First-principles data

Calculations on Pt5CoAl4 (P4/mmm) with BEEF-vdW (remark: doubtful: it relaxed to a cell whose proportions differ from the given one's by over 8%) yield a formation energy per atom of -0.74 eV/atom.
With PBEsol, we obtain for Mn3AuN (P-4m2) (+3% biaxial strain in the (110) plane, other dimensions held) a magnetic moment per atom of 0.00 μ_B/atom.
With MS1, we obtain for Mo4AlSn (I422) a formation energy per atom of 0.31 eV/atom.
Calculations on Ge3Si (C2/m) (uniaxial strain ∥ [100]: +1%) with HSE06@PBE yield a calculated smallest valence-to-conduction band gap at the same k-point of 1.122 eV.